Simulation summary

Within HSE06 on r²SCAN geometries, an O atom (bonded to 2 In and 2 Zn; 3.89 Å from the defect) at interstitial H (charge +1; as a hydroxyl; nearest metals Ga at 2.4 Å, In at 2.7 Å, Zn at 2.9 Å, In at 2.9 Å and Zn at 3.2 Å) in low-density a-InGaZnO4 (ρ = 4.75 g/cm³) (remark: such values missed their lab check; a learned potential made the glass) is found to have a ¹⁷O quadrupole coupling constant (C_Q) of 2.25 MHz.